Simulation summary

compound  space group  experiment  method  result
MgO  P6_3mc  MgO (phase not stated): bulk modulus = 163.9 GPa (single crystal, 173 K, from single-crystal elastic constants)  r²SCAN  compression modulus 126 GPa
LaAu6Al4  P-6m2  -  r²SCAN  avg. Bader vol. (La) 21.8 Å^3; avg. Bader vol. (Au) 24.9 Å^3; avg. Bader vol. (Al) 7.9 Å^3